With r2SCAN, we obtain for CeMnAsO [P4/nmm] (at 300 K) a median speed of the phonons responsible for heat conduction along the hardest heat-flow direction of 1.6 km s⁻¹ and a median relaxation time τ of the heat carriers in the most thermally resistive direction of 56 ps.
With HSE06 + spin-orbit coupling, we obtain for electrons in CaLu2O4 [Cmcm] a 300 K Seebeck coefficient when doped to 1e+18 carriers per cubic centimeter of -460 uV/K, a 300 K Seebeck coefficient when doped to 1e+19 carriers per cubic centimeter of -265 uV/K, a 300 K Seebeck coefficient when doped to 1e+20 carriers per cubic centimeter of -100 uV/K and a 300 K Seebeck coefficient when doped to 1e+21 carriers per cubic centimeter of -24 uV/K.